| crystal | symmetry | functional | result |
|---|---|---|---|
| rhombohedral Fr2LiMn3F12 | R-3, No. 148 | r²SCAN+U | average electron effective mass 5.80 mₑ |
| trigonal RbCdCrBr6 | P312, No. 149 | r²SCAN+U+rVV10 | on-site magnetic moment m_Cr 2.91 μB |